Computed values

compound	case	method	remark	vacuum level difference between the polar faces (positive minus negative) [eV]
slab model of the orthorhombic Pca21 ZrO2 (101) surface (free-standing, 8 cation layers)	biaxially strained by +3%, bare surfaces, polar axis [001]	PBEsol on r2SCAN+rVV10 geometries	not checked against measurements; it may have no barrier to the lower form; only metastable	-0.80
slab model of the orthorhombic Pca21 Hf0.5Zr0.5O2 (001) surface (free-standing, 2 cation layers)	polar axis along c, alternating Hf and Zr planes, 1 OH⁻ adsorbed on the positive surface and 1 H⁺ on the negative surface per 26 Å² cell	LDA on r2SCAN+rVV10 geometries	not checked against measurements; it may have no barrier to the lower form; sensitive to the arrangement of H; only metastable	0.43
a free-standing (011) film of 4 cation layers cut from polar orthorhombic (Pca21) HfO2	polar axis c, with 3 H2O taken up on each face and 1 × (H⁺ taken off on the positive face and H⁺ added on the negative face) per 37 Å² cell	PBEsol on r2SCAN+rVV10 geometries	not checked against measurements; some molecules are loosely bound and turn easily; sensitive to the arrangement of H	-0.18
4-cation-layer free-standing (0001) slab of hexagonal wurtzite ZnO (P63mc)	2×2 cell (36 Å²), adsorbed ion pairs at 2 per cell, F⁻ on the positive face, H⁺ on the negative face	PBEsol on r2SCAN+rVV10 geometries	not checked against measurements; sensitive to the arrangement of H	1.94
3-cation-layer free-standing (0001) slab of hexagonal wurtzite GaN (P63mc)	2×2 cell (35 Å²), adsorbed ion pairs at 3 per cell, F⁻ on the positive face, H⁺ on the negative face	LDA on r2SCAN+rVV10 geometries	not checked against measurements; sensitive to the arrangement of H	3.23
6-cation-layer free-standing (0001) slab of hexagonal wurtzite AlN (P63mc)	2×2 periodicity, ion pairs adsorbed at 4 per 33 Å², NH2⁻ on the positive side and H⁺ on the negative side	r2SCAN on r2SCAN+rVV10 geometries	not checked against measurements; unsure, as the film's gap is nearly or fully closed in r2SCAN+rVV10; sensitive to the arrangement of H	2.37